DFT results

r2SCAN+rVV10 run on clean C54-TiSi2(001), Ga atom (bonded to 3 C, and to Si and Ti of the surface) of intact adsorbed GaEt3, coverage 0.64 per nm² (remark: the thin slab distorts; the surface is metastable, as it has a lower form; at best metastable, as a reacted form is lower) finished: minimum Ga–C bond length = 2.01 angstrom, largest bond length d(Ga–C) = 2.09 angstrom, Ga–Si bond length to the surface = 2.50 angstrom, Ga–Ti bond length to the surface = 2.92 angstrom, height above the topmost non-hydrogen atom of the adsorbate-free surface = 2.4 angstrom
r2SCAN+rVV10 run on Mo(110) with one threefold-site O atom per two top-layer Mo atoms (2×1 periodicity), Ga atom (bonded to 3 C, and to O of the surface) of intact adsorbed GaEt3, coverage 0.89 per nm² (remark: at best metastable, as a reacted form is lower) finished: minimum Ga–C bond length = 1.99 angstrom, largest bond length d(Ga–C) = 2.01 angstrom, Ga–O bond length to the surface = 2.16 angstrom, height above the topmost non-hydrogen atom of the adsorbate-free surface = 2.2 angstrom